Q: What does DFT-r2SCAN give for PdMo2Hf3 (Cmmm)?
A: The dNN(Hf–Mo) is 2.81 Å and the dNN(Hf–Pd) is 2.87 Å.

Q: What does DFT-r2SCAN give for PdMn2S4 (C2/m)?
A: The dNN(Mn–S) is 2.40 Å and the dNN(Pd–S) is 2.42 Å.

Q: What does DFT-r2SCAN give for BaMg2Ag2 (I4/mmm)?
A: The dNN(Mg–Ag) is 2.86 Å and the dNN(Ba–Ag) is 3.54 Å.

Q: What does DFT-r2SCAN give for Mn3Y2Si5 (P4/mnc)?
A: The dNN(Mn–Si) is 2.39 Å and the dNN(Y–Si) is 2.79 Å.

Task: estimate the DFT-r2SCAN result for Ti8VSb2 (Immm).
Answer: dNN(Ti–V) 2.41 Å, Ti–Ti nearest-neighbor distance 2.73 Å and dNN(Ti–Sb) 2.86 Å

Task: estimate the DFT-r2SCAN result for TiCr2Li2S6 (C2/m).
Answer: dNN(Cr–S) 2.41 Å, dNN(Ti–S) 2.43 Å and dNN(Li–S) 2.59 Å

Q: What does DFT-r2SCAN give for CaMg2Au2Ga2 (R-3m)?
A: The dNN(Au–Ga) is 2.59 Å, the dNN(Mg–Au) is 2.82 Å and the dNN(Ca–Ga) is 3.22 Å.

Q: What does r2SCAN+U give for Mn3YBa2O7 (Pmmm)?
A: The dNN(Mn–O) is 1.94 Å, the dNN(Y–O) is 2.41 Å and the dNN(Ba–O) is 2.80 Å.

Task: estimate the DFT-r2SCAN result for PuClF2 (Cmcm).
Answer: dNN(Pu–F) 2.41 Å and dNN(Pu–Cl) 2.82 Å

Task: estimate the r2SCAN+U result for MoK2F5 (C2/c).
Answer: dNN(Mo–F) 2.05 Å and dNN(K–F) 2.58 Å

Task: estimate the DFT-r2SCAN result for CuZrSc (C2/m).
Answer: dNN(Sc–Cu) 2.79 Å and dNN(Zr–Cu) 2.81 Å

Q: What does r2SCAN+U give for Cs2SrNiF6 (Fm-3m)?
A: The dNN(Ni–F) is 2.04 Å, the dNN(Sr–F) is 2.41 Å and the dNN(Cs–F) is 3.15 Å.

Q: What does DFT-r2SCAN give for NiCo2V (R-3m)?
A: The dNN(V–Co) is 2.41 Å, the dNN(Co–Ni) is 2.47 Å and the dNN(V–Ni) is 2.49 Å.

Q: What does r2SCAN+rVV10 give for PuLa2Na3S6 (C2/m)?
A: The dNN(Pu–S) is 2.82 Å, the dNN(La–S) is 2.88 Å and the dNN(Na–S) is 2.93 Å.

Task: estimate the DFT-r2SCAN result for AlZn2Pd3Zr3 (Amm2).
Answer: dNN(Pd–Al) 2.52 Å, dNN(Pd–Zn) 2.61 Å and dNN(Zr–Pd) 2.80 Å

Task: estimate the r2SCAN+rVV10 result for NpRbCsS3 (C2/c).
Answer: dNN(Np–S) 2.52 Å, dNN(Rb–S) 3.15 Å and dNN(Cs–S) 3.68 Å

Q: What does DFT-r2SCAN give for Pt5RuSc6 (Cmmm)?
A: The dNN(Sc–Pt) is 2.78 Å and the dNN(Sc–Ru) is 2.81 Å.

Q: What does r2SCAN+rVV10 give for Mo2TaSe6 (C2/m)?
A: The dNN(Mo–Se) is 2.48 Å and the dNN(Ta–Se) is 2.56 Å.

Task: estimate the r2SCAN+rVV10 result for Rb6I5Cl (C2/m).
Answer: dNN(Rb–Cl) 3.39 Å and dNN(Rb–I) 3.59 Å

Q: What does DFT-r2SCAN give for Sn2Zn3PtPd (P6_3/mmc)?
A: The dNN(Pt–Zn) is 2.50 Å, the Zn–Zn nearest-neighbor distance is 2.54 Å, the dNN(Pd–Zn) is 2.63 Å and the dNN(Pd–Sn) is 2.75 Å.

Q: What does DFT-r2SCAN give for Ga4CdSrO8 (Imm2)?
A: The dNN(Ga–O) is 1.83 Å, the dNN(Cd–O) is 2.34 Å and the dNN(Sr–O) is 2.58 Å.

Task: estimate the DFT-r2SCAN result for NaSrBO3 (P21/c).
Answer: dNN(B–O) 1.38 Å, dNN(Na–O) 2.28 Å and dNN(Sr–O) 2.59 Å

Task: estimate the DFT-r2SCAN result for Ca3Ir3Si8 (F-43m).
Answer: dNN(Ir–Si) 2.46 Å, dNN(Ca–Ir) 2.90 Å and dNN(Ca–Si) 3.01 Å

Q: What does DFT-r2SCAN give for In2O5As (P-1)?
A: The dNN(As–O) is 1.68 Å and the dNN(In–O) is 2.13 Å.